At the r²SCAN level, tetragonal W2MnB2 (P4/mbm) shows a majority-minus-minority spin polarisation of the current of 0.00 %, a smallest principal value of the plasma frequency tensor of 3.66 eV, a highest Drude plasma frequency along any direction of 4.28 eV, a ρλ product of 15.3 10⁻¹⁶ Ω m², a resistivity × electron MFP, best axis of 14.3 10⁻¹⁶ Ω m² and a resistivity scaling figure of merit ρ_0 × λ (worst axis) of 17.6 10⁻¹⁶ Ω m². According to r²SCAN, cubic Sc3ZrN4 (Pm-3m) has a majority-minus-minority spin polarisation of the current of 0.00 %, a smallest principal value of the plasma frequency tensor of 4.94 eV, a highest Drude plasma frequency along any direction of 4.94 eV, a ρλ product of 18.2 10⁻¹⁶ Ω m², a resistivity × electron MFP, best axis of 18.2 10⁻¹⁶ Ω m² and a resistivity scaling figure of merit ρ_0 × λ (worst axis) of 18.2 10⁻¹⁶ Ω m². At the r²SCAN level, hexagonal hafnium(III) nitride (HfN) (P63/mmc) shows a majority-minus-minority spin polarisation of the current of 0.00 %, a smallest principal value of the plasma frequency tensor of 2.09 eV, a highest Drude plasma frequency along any direction of 3.28 eV, a ρλ product of 43.6 10⁻¹⁶ Ω m², a resistivity × electron MFP, best axis of 29.9 10⁻¹⁶ Ω m² and a resistivity scaling figure of merit ρ_0 × λ (worst axis) of 56.6 10⁻¹⁶ Ω m². According to r²SCAN, orthorhombic TaW3 (Immm) has a majority-minus-minority spin polarisation of the current of 0.00 %, a smallest principal value of the plasma frequency tensor of 6.33 eV, a highest Drude plasma frequency along any direction of 6.55 eV, a ρλ product of 11.2 10⁻¹⁶ Ω m², a resistivity × electron MFP, best axis of 10.7 10⁻¹⁶ Ω m² and a resistivity scaling figure of merit ρ_0 × λ (worst axis) of 11.8 10⁻¹⁶ Ω m². According to r²SCAN, Y5Ir2Pb (I4/mcm) has a majority-minus-minority spin polarisation of the current of 0.00 %. At the r²SCAN level, cubic RbBiO3 (Pm-3m) shows a majority-minus-minority spin polarisation of the current of 0.00 %, a smallest principal value of the plasma frequency tensor of 2.52 eV, a highest Drude plasma frequency along any direction of 2.52 eV, a ρλ product of 32.0 10⁻¹⁶ Ω m², a resistivity × electron MFP, best axis of 32.0 10⁻¹⁶ Ω m² and a resistivity scaling figure of merit ρ_0 × λ (worst axis) of 32.0 10⁻¹⁶ Ω m². At the r²SCAN level, hexagonal sodium titanium disulfide (NaTiS2) (P63/mmc) shows a majority-minus-minority spin polarisation of the current of 0.00 %, a smallest principal value of the plasma frequency tensor of 0.06 eV, a highest Drude plasma frequency along any direction of 2.07 eV, a ρλ product of 49.1 10⁻¹⁶ Ω m², a resistivity × electron MFP, best axis of 32.8 10⁻¹⁶ Ω m² and a root mean square Fermi velocity of 2.77 10⁵ m/s. At the r²SCAN level, trigonal Hf4CN3 (P-3m1) shows a majority-minus-minority spin polarisation of the current of 0.00 %, a smallest principal value of the plasma frequency tensor of 3.14 eV, a highest Drude plasma frequency along any direction of 5.17 eV, a ρλ product of 17.1 10⁻¹⁶ Ω m², a resistivity × electron MFP, best axis of 14.1 10⁻¹⁶ Ω m² and a resistivity scaling figure of merit ρ_0 × λ (worst axis) of 29.9 10⁻¹⁶ Ω m². At the r²SCAN level, hexagonal TiCu2 (P6/mmm) shows a majority-minus-minority spin polarisation of the current of 0.00 %, a smallest principal value of the plasma frequency tensor of 4.59 eV, a highest Drude plasma frequency along any direction of 6.22 eV, a ρλ product of 8.7 10⁻¹⁶ Ω m², a resistivity × electron MFP, best axis of 6.3 10⁻¹⁶ Ω m² and a resistivity scaling figure of merit ρ_0 × λ (worst axis) of 10.9 10⁻¹⁶ Ω m². At the r²SCAN+rVV10 level, monoclinic Sc15Os5C19 (P2/m) shows a majority-minus-minority spin polarisation of the current of 0.00 %, a root mean square Fermi velocity of 2.57 10⁵ m/s, a smallest principal value of the plasma frequency tensor of 1.08 eV, a ρλ product of 39.1 10⁻¹⁶ Ω m², a resistivity × electron MFP, best axis of 17.9 10⁻¹⁶ Ω m² and a resistivity scaling figure of merit ρ_0 × λ (worst axis) of 110.6 10⁻¹⁶ Ω m². According to r²SCAN, A15 W3Si (Pm-3n) has a majority-minus-minority spin polarisation of the current of 0.00 %, a smallest principal value of the plasma frequency tensor of 6.02 eV, a highest Drude plasma frequency along any direction of 6.02 eV, a ρλ product of 10.0 10⁻¹⁶ Ω m², a resistivity × electron MFP, best axis of 10.0 10⁻¹⁶ Ω m² and a resistivity scaling figure of merit ρ_0 × λ (worst axis) of 10.0 10⁻¹⁶ Ω m². According to r²SCAN, W7GeSi4 (P4/nmm) has a majority-minus-minority spin polarisation of the current of 0.00 %, a smallest principal value of the plasma frequency tensor of 2.55 eV, a highest Drude plasma frequency along any direction of 2.75 eV, a ρλ product of 25.7 10⁻¹⁶ Ω m², a resistivity × electron MFP, best axis of 23.5 10⁻¹⁶ Ω m² and a resistivity scaling figure of merit ρ_0 × λ (worst axis) of 31.7 10⁻¹⁶ Ω m².